Simulation summary

Compound	Space group	System	expt.	Method	Remark	Result
Al2CO (aluminium monoxycarbide)	#115	T/K = 300	-	r2SCAN	-	lattice thermal conductivity (a) 58 W/(m K); lattice thermal conductivity (b) 58 W/(m K); lattice thermal conductivity (c) 36 W/(m K)
HfF4	P42/m	at 300 K	-	r2SCAN	-	lattice thermal conductivity 5.7 W/(m K); isotopically pure lattice thermal conductivity 5.7 W/(m K); lattice thermal conductivity in 100 nm grains 4.4 W/(m K); lattice thermal diffusivity 2.0 mm²/s; isochoric heat capacity 2.87 MJ/(m³ K); heat capacity weighted anharmonic linewidth percent of frequency 2.4
Sr4RuO6	#167	T/K = 300	-	r2SCAN	-	lattice thermal conductivity 4.3 W/(m K); isotopically pure lattice thermal conductivity 4.3 W/(m K); lattice thermal conductivity in 100 nm grains 3.2 W/(m K); lattice thermal diffusivity 1.8 mm²/s; isochoric heat capacity 2.37 MJ/(m³ K); heat capacity weighted anharmonic linewidth percent of frequency 2.1
GaSi3C3N	#6	T/K = 300	-	r2SCAN	-	lattice thermal conductivity (a) 140 W/(m K); lattice thermal conductivity (b) 190 W/(m K); lattice thermal conductivity (c) 140 W/(m K)
Ba6SbP3	#11	T/K = 300	-	r²SCAN+rVV10	-	lattice thermal conductivity (a) 0.77 W/(m K); lattice thermal conductivity (b) 1.5 W/(m K); lattice thermal conductivity (c) 1.0 W/(m K)
YPdAs	#62	T/K = 600	-	r2SCAN	metallic, and in good metals electrons carry most of the heat; the lattice part leaves out scattering by electrons, so may be too high	lattice thermal conductivity 1.0 W/(m K); isotopically pure lattice thermal conductivity 1.0 W/(m K); lattice thermal conductivity in 100 nm grains 0.88 W/(m K); lattice thermal diffusivity 0.49 mm²/s; isochoric heat capacity 2.13 MJ/(m³ K); heat capacity weighted anharmonic linewidth percent of frequency 5.6
MgMn2V2O8	#38	T/K = 600	-	r²SCAN+U	-	lattice thermal conductivity (a) 1.8 W/(m K); lattice thermal conductivity (b) 2.0 W/(m K); lattice thermal conductivity (c) 1.8 W/(m K)
Na2CaVO(PO4)2	#62	T/K = 300	-	r²SCAN+U	-	lattice thermal conductivity 2.4 W/(m K); isotopically pure lattice thermal conductivity 2.4 W/(m K); lattice thermal conductivity in 100 nm grains 2.1 W/(m K); lattice thermal diffusivity 0.97 mm²/s; isochoric heat capacity 2.48 MJ/(m³ K); heat capacity weighted anharmonic linewidth percent of frequency 2.5
CuPt-ordered InGaP2	#160	T/K = 300	-	r2SCAN	-	lattice thermal conductivity (a) 46 W/(m K); lattice thermal conductivity (b) 46 W/(m K); lattice thermal conductivity (c) 42 W/(m K)
GaSbO4 (gallium antimonate)	#14	T/K = 300	-	r2SCAN	-	lattice thermal conductivity 20 W/(m K); isotopically pure lattice thermal conductivity 20 W/(m K); lattice thermal conductivity in 100 nm grains 12 W/(m K); lattice thermal diffusivity 7.2 mm²/s; isochoric heat capacity 2.77 MJ/(m³ K); heat capacity weighted anharmonic linewidth percent of frequency 1.1
Ca3NiMnO6	R-3c	at 600 K	-	r²SCAN+U	-	lattice thermal conductivity 2.7 W/(m K); isotopically pure lattice thermal conductivity 2.7 W/(m K); lattice thermal conductivity in 100 nm grains 2.4 W/(m K); lattice thermal diffusivity 0.80 mm²/s; isochoric heat capacity 3.39 MJ/(m³ K); heat capacity weighted anharmonic linewidth percent of frequency 5.6
Ta2O5 (tantalum(V) oxide)	#12	T/K = 300	Ta2O5 (phase not stated): thermal conductivity = 0.2 W/(m K) (thin film coating, photothermal displacement)	r2SCAN	-	lattice thermal conductivity 11 W/(m K); isotopically pure lattice thermal conductivity 11 W/(m K); lattice thermal conductivity in 100 nm grains 8.8 W/(m K); lattice thermal diffusivity 4.9 mm²/s; isochoric heat capacity 2.28 MJ/(m³ K); heat capacity weighted anharmonic linewidth percent of frequency 2.8
AgMn3O8	#12	T/K = 300	-	r²SCAN+U	-	lattice thermal conductivity 4.3 W/(m K); isotopically pure lattice thermal conductivity 4.3 W/(m K); lattice thermal conductivity in 100 nm grains 3.3 W/(m K); lattice thermal diffusivity 1.7 mm²/s; isochoric heat capacity 2.52 MJ/(m³ K); heat capacity weighted anharmonic linewidth percent of frequency 2.9
Y5Ge3	#193	T/K = 600	-	r2SCAN	metallic, and in good metals electrons carry most of the heat; by r2SCAN, their part is 5.9 W/(m K) at 300 K; the lattice part leaves out scattering by electrons, so may be too high	lattice thermal conductivity 1.9 W/(m K); isotopically pure lattice thermal conductivity 1.9 W/(m K); lattice thermal conductivity in 100 nm grains 1.6 W/(m K); lattice thermal diffusivity 1.2 mm²/s; isochoric heat capacity 1.63 MJ/(m³ K); heat capacity weighted anharmonic linewidth percent of frequency 2.1
Er2O2(CN2)	P-3m1	at 300 K	-	r2SCAN	-	lattice thermal conductivity 8.6 W/(m K); isotopically pure lattice thermal conductivity 8.7 W/(m K); lattice thermal conductivity in 100 nm grains 6.2 W/(m K); lattice thermal diffusivity 3.9 mm²/s; isochoric heat capacity 2.23 MJ/(m³ K); heat capacity weighted anharmonic linewidth percent of frequency 1.8
CsI2Br (cesium diiodobromide)	#62	T/K = 300	-	r²SCAN+rVV10	-	lattice thermal conductivity 0.34 W/(m K); isotopically pure lattice thermal conductivity 0.34 W/(m K); lattice thermal conductivity in 100 nm grains 0.30 W/(m K); lattice thermal diffusivity 0.35 mm²/s; isochoric heat capacity 0.96 MJ/(m³ K); heat capacity weighted anharmonic linewidth percent of frequency 6.1
ZnInON	Pmc21	at 600 K	-	r2SCAN	-	lattice thermal conductivity 7.4 W/(m K); isotopically pure lattice thermal conductivity 7.4 W/(m K); lattice thermal conductivity in 100 nm grains 4.5 W/(m K); lattice thermal diffusivity 2.6 mm²/s; isochoric heat capacity 2.81 MJ/(m³ K); heat capacity weighted anharmonic linewidth percent of frequency 4.1
Zr2SeS3	C2/m	at 300 K	-	r²SCAN+rVV10	-	lattice thermal conductivity (a) 5.0 W/(m K); lattice thermal conductivity (b) 11 W/(m K); lattice thermal conductivity (c) 9.8 W/(m K)
CaBi2O6	P42/mnm	at 300 K	-	r2SCAN	-	lattice thermal conductivity (a) 9.0 W/(m K); lattice thermal conductivity (b) 9.0 W/(m K); lattice thermal conductivity (c) 8.4 W/(m K)
Mg7NiO8	P4/mmm	at 600 K	-	r²SCAN+U	-	lattice thermal conductivity (a) 16 W/(m K); lattice thermal conductivity (b) 16 W/(m K); lattice thermal conductivity (c) 16 W/(m K)
NiPtHfO6	#102	T/K = 300	-	r²SCAN+U	-	lattice thermal conductivity 6.8 W/(m K); isotopically pure lattice thermal conductivity 6.8 W/(m K); lattice thermal conductivity in 100 nm grains 4.3 W/(m K); lattice thermal diffusivity 2.4 mm²/s; isochoric heat capacity 2.82 MJ/(m³ K); heat capacity weighted anharmonic linewidth percent of frequency 1.4
calcium-ferrite-type CaGa2O4	-	T/K = 600	-	r2SCAN	-	lattice thermal conductivity (a) 3.5 W/(m K); lattice thermal conductivity (b) 5.3 W/(m K); lattice thermal conductivity (c) 3.4 W/(m K)
TbMoO4F	#14	T/K = 300	-	r2SCAN	-	lattice thermal conductivity (a) 2.5 W/(m K); lattice thermal conductivity (b) 2.1 W/(m K); lattice thermal conductivity (c) 2.8 W/(m K)
As2P	#12	T/K = 600	-	r²SCAN+rVV10	-	lattice thermal conductivity 5.6 W/(m K); isotopically pure lattice thermal conductivity 5.6 W/(m K); lattice thermal conductivity in 100 nm grains 4.0 W/(m K); lattice thermal diffusivity 3.6 mm²/s; isochoric heat capacity 1.57 MJ/(m³ K); heat capacity weighted anharmonic linewidth percent of frequency 1.5